According to HISS, Mg3S2Se [Immm] has a calculated min. direct gap of 3.774 eV.